Zn3Se2S [Cc] was studied in r2SCAN, where its pressure dependence ∂ν_i/∂P of the highest-frequency vibration equals 7.4 cm-1/GPa, its Grueneisen coefficient of the highest-lying vibrational mode equals 1.67, its lowest mode gamma of vibrations at 50 cm-1 or higher equals -1.2 and its modulus of volume elasticity equals 69 GPa.
In experiments on Ag3Sn (Cu3Ti type (oP8), Pmmn), the resistivity is 12.5 μΩ cm. Within r2SCAN, Ag₃Sn [No. 44] is found to have an intrinsic resistivity at 300 K of 9.3 μΩ·cm.
olivine-type Mg₂SnS₄ (T = 600 K) was studied in r2SCAN, where its phonon frequency at which cumulative κ_lat reaches 50% of the total equals 46 1/cm and its phonon frequency at which cumulative κ_lat reaches 90% of the total equals 125 1/cm.
MnAlCrO₄ spinel [No. 74] was studied in r²SCAN+U, where its V/N equals 10.3 Å³/atom.
Within HSE06+SOC, mobile electrons in Ba₃SrCa₂Te₆ [No. 12] is found to have a Seebeck coefficient (1e+18 cm⁻³ doping, 900 K) of -624 uV/K, a Seebeck coefficient (1e+19 cm⁻³ doping, 900 K) of -426 uV/K, a Seebeck coefficient (1e+20 cm⁻³ doping, 900 K) of -233 uV/K and a Seebeck coefficient (1e+21 cm⁻³ doping, 900 K) of -79 uV/K.
NiAs-type chromium(II) selenide was studied in r2SCAN, where its root mean square atomic displacement (Cr, ∥ c, 298 K) equals 0.091 Å, its root-mean-square displacement of chromium perpendicular to the c axis at 298 K equals 0.105 Å, its root mean square atomic displacement (Se, ∥ c, 298 K) equals 0.104 Å and its root-mean-square displacement of selenium perpendicular to the c axis at 298 K equals 0.092 Å.
Within r2SCAN, Sr2MnN3 [P-1] (at 600 K) is found to have an a-axis phonon thermal conductivity κ_ph of 1.4 W/(m K), a lattice thermal conductivity along [010] of 2.0 W/(m K) and a lattice thermal conductivity along the c axis of 2.1 W/(m K).
GdCuS₂ [No. 14] was studied in r2SCAN, where its ω_max equals 320 1/cm, its ω_LO,max at Γ equals 320 1/cm, its phonon band center equals 177 1/cm, its θ_D (from mean phonon frequency) equals 340 K, its largest phonon DOS gap equals 19 1/cm and its vibrational energy at 0 K equals 32.9 meV/atom.
KZn(CO₃)F [No. 188] was studied in r2SCAN, where its root mean square atomic displacement (K, ∥ c, 298 K) equals 0.108 Å, its root-mean-square displacement of potassium perpendicular to the c axis at 298 K equals 0.129 Å, its root mean square atomic displacement (Zn, ∥ c, 298 K) equals 0.099 Å, its root-mean-square displacement of zinc perpendicular to the c axis at 298 K equals 0.093 Å, its root mean square atomic displacement (C, ∥ c, 298 K) equals 0.100 Å and its root-mean-square displacement of carbon perpendicular to the c axis at 298 K equals 0.084 Å.
Within r2SCAN, dicalcium aluminate [No. 69] (T = 300 K) is found to have a median mean free path of heat carriers of 35 nm, a median group velocity of heat-carrying phonons of 4.4 km s⁻¹ and a median lifetime of heat-carrying phonons of 6.0 ps.
ordered Sn₀.₇₅Ge₀.₂₅Te [No. 160] was studied in r²SCAN+SOC (remark: The undoped crystal's own electrons and holes change the coefficient by 10 μV/K or more up to 10¹⁸ per cm³ at 300 K, up to 10¹⁹ at 600 K and up to 10¹⁹ at 900 K, and the second set's often at heavier doping and lower temperature too. Those values hang on the gap, and on giving electrons and holes the same relaxation time. r2SCAN usually makes a gap too narrow. HSE06 gives these bands a gap of 0.17 eV), where its σ/τ (undoped, 300 K) equals 0.10 ×10¹⁸ per Ω m s, its σ/τ (undoped, 600 K) equals 0.84 ×10¹⁸ per Ω m s and its σ/τ (undoped, 900 K) equals 2.8 ×10¹⁸ per Ω m s.
Within r²SCAN+SOC, holes in Na2SnGe2O6(OH)2 [P-1] (remark: The holes are so heavy that they may hop rather than move in bands, which the calculation assumes) is found to have a Seebeck coefficient (1e+18 cm⁻³ doping, 600 K) of 777 uV/K, a Seebeck coefficient (1e+19 cm⁻³ doping, 600 K) of 579 uV/K, a Seebeck coefficient (1e+20 cm⁻³ doping, 600 K) of 380 uV/K and a Seebeck coefficient (1e+21 cm⁻³ doping, 600 K) of 176 uV/K.
Within r²SCAN+SOC, holes in Mg(ClO3)2·2H2O [P21/c] is found to have a Seebeck coefficient (1e+18 cm⁻³ doping, 300 K) of 671 uV/K, a Seebeck coefficient (1e+19 cm⁻³ doping, 300 K) of 474 uV/K, a Seebeck coefficient (1e+20 cm⁻³ doping, 300 K) of 284 uV/K and a Seebeck coefficient (1e+21 cm⁻³ doping, 300 K) of 140 uV/K.
Holes in BiCuO₃ [No. 62] was studied in r²SCAN+SOC (remark: The undoped crystal's own electrons and holes change the coefficient by 10 μV/K or more up to 10¹⁸ per cm³ at 600 K and up to 10²⁰ at 900 K, and the second set's often at heavier doping and lower temperature too. Those values, of which some even have their sign reversed, hang on the gap, and on giving electrons and holes the same relaxation time. r2SCAN usually makes a gap too narrow. HSE06 gives these bands a gap of 1.58 eV), where its Seebeck coefficient (1e+18 cm⁻³ doping, 900 K) equals -41 uV/K, its Seebeck coefficient (1e+19 cm⁻³ doping, 900 K) equals 192 uV/K, its Seebeck coefficient (1e+20 cm⁻³ doping, 900 K) equals 406 uV/K and its Seebeck coefficient (1e+21 cm⁻³ doping, 900 K) equals 224 uV/K.
Mobile electrons in AgCd₂InS₄ [No. 121] was studied in PBEsol on HSE06 bands, where its highest phonon energy ħω_max equals 41 meV.
Y2NiTiO6 [P21/c] was studied in HSE06, where its high-frequency dielectric constant equals 4.62, its n equals 2.15, its refractive index anisotropy (Δn) equals 0.047, its sub-bandgap reflectance equals 0.133 and its electronic contribution to the polarizability equals 14.7 Å³ per formula unit.